Formula & Space group & Functional & Result \\
\hline
trigonal Mo$_{3}$Cr$_{3}$CN$_{5}$ & #156 & GGA-PBE & D(E) averaged from about 0.4 eV below to about 0.4 eV above E$_{F}$ 0.665 states/eV per atom; degree of spin polarisation around E$_{F}$ 35.04 %; largest local magnetic moment (spin contribution) 2.620 Bohr magnetons \\
monoclinic ScYSi$_{2}$O$_{7}$ & #5 & CHGNet 0.3.0 (machine-learned potential) & mean atomic volume 12.5 A^3/atom \\